First-principles data

[r2SCAN shifted to the HSE06 gap] RbK2PtO2 (#58): refractive index at 589 nm for light polarized along a = 1.89, refractive index along the b axis at 589 nm = 1.97, index of refraction along c at a wavelength of 589 nm = 1.84
[r2SCAN shifted to the HSE06 gap] Ca2MgH6 (#164): refractive index for 589 nm light polarised normal to the c axis = 2.17, index of refraction along c at a wavelength of 589 nm = 2.21
[r2SCAN+U shifted to the HSE06 gap] HgUBr6 (P-1): refractive index at 589 nm normal to the ac plane = 2.07, refractive index at 589 nm in a direction 49° from the a axis = 2.13, n(589 nm) at 27° from c = 2.25
[r2SCAN+U+rVV10 shifted to the HSE06 gap] RbPuTiCl6 (#15): refractive index along the b axis at 589 nm = 0.98, refractive index at 589 nm in a direction 5° from the a axis = 1.55, refractive index at 589 nm nearly normal to the ab plane = 1.71
[r2SCAN shifted to the HSE06 gap] Mg2IrH7 (R-3m): refractive index for 589 nm light polarised normal to the c axis = 1.99, index of refraction along c at a wavelength of 589 nm = 1.86
[r2SCAN+U shifted to the HSE06 gap] FePaAsO5 (C2/c): n(589 nm) at 7° from c = 2.09, refractive index along the b axis at 589 nm = 2.12, refractive index nearly perpendicular to (100) at a wavelength of 589 nm = 2.17
[r2SCAN shifted to the HSE06 gap] CoFeAlS4 (#91): refractive index for 589 nm light polarised normal to the c axis = 3.84, index of refraction along c at a wavelength of 589 nm = 3.58
[r2SCAN+rVV10 shifted to the HSE06 gap] Ag3OsBr2Cl6 (#12): refractive index at 589 nm in a direction 13° from the a axis = 0.95, refractive index along the b axis at 589 nm = 2.19, n(589 nm) at 17° from c = 2.23
[r2SCAN+U shifted to the HSE06 gap] Rb2NaNiF6 (I4/mmm): refractive index for 589 nm light polarised normal to the c axis = 1.53, index of refraction along c at a wavelength of 589 nm = 1.59
[r2SCAN+rVV10 shifted to the HSE06 gap] K2LaSmS4 (#10): refractive index at 589 nm normal to the ab plane = 2.16, refractive index along the b axis at 589 nm = 2.31, refractive index at 589 nm for light polarized along a = 2.31
[r2SCAN+rVV10 shifted to the HSE06 gap] C30H28S2 (#2): n(589 nm) at 30° from c = 1.62, refractive index at 589 nm in a direction 12° from the a axis = 1.87, RI at 589 nm (vibration direction 38° from b) = 2.97
[r2SCAN+U shifted to the HSE06 gap] RbV(SO4)2 (R-3): refractive index for 589 nm light polarised normal to the c axis = 1.67, index of refraction along c at a wavelength of 589 nm = 1.66
[r2SCAN+U+rVV10 shifted to the HSE06 gap] K3NaCo2Cl8 (#164): refractive index for 589 nm light polarised normal to the c axis = 1.63, index of refraction along c at a wavelength of 589 nm = 1.66
[r2SCAN+rVV10 shifted to the HSE06 gap] C8H10Mn3N8O10 (#14): n(589 nm) at 27° from c = 1.56, refractive index along the b axis at 589 nm = 1.84, refractive index at 589 nm in a direction 34° from the a axis = 1.90
[r2SCAN shifted to the HSE06 gap] CaHPO4 (#1): n(589 nm) at 45° from c = 1.62, n(589 nm) at 46° from c = 1.64, refractive index at 589 nm in a direction 44° from the a axis = 1.65
[r2SCAN shifted to the HSE06 gap] Ag2MnSiS4 (#121): refractive index for 589 nm light polarised normal to the c axis = 2.49, index of refraction along c at a wavelength of 589 nm = 2.55